Calculated properties

When the (11-22) surface of Sc3Hf2Sb3 in P63/mcm is calculated with r2SCAN+rVV10, the specific surface energy is 1.48 J m⁻². We ran r2SCANh on lanthanum gallium garnet (La$_{3}$Ga$_{5}$O$_{12}$) in Ia$\bar{3}$d and found that its calculated min. direct gap is 4.58 eV, its theoretical density is 6.31 g cm⁻³ and its E$_{hull}$ (compound itself excluded from the hull) is 1 meV per atom. We ran Boltzmann equation in r2SCAN+rVV10 on AgMg2InTe4 in I-42m and found that its relative coherence contribution to the lattice thermal conductivity at 300 K (BTE, r2SCAN) is 2.87 %, its anisotropy factor κ$_{lat}$(max)/κ$_{lat}$(min) at T = 300 K from the BTE with the r2SCAN meta-GGA is 1.07, its r2SCAN BTE phonon thermal conductivity κ$_{ph}$ in the direction of poorest heat conduction at 300 K is 2.37 W/(m K), its r2SCAN BTE mode-averaged phonon linewidth normalized by frequency at 300 K is 1.68 % and its average lattice thermal conductivity at 300 K (r2SCAN+rVV10) is 2.5 W/(m K). We ran hybrid DFT (HSE06) on AuInS$_{2}$ in P6$_{3}$/mmc and found that its calculated min. direct gap is 2.06 eV.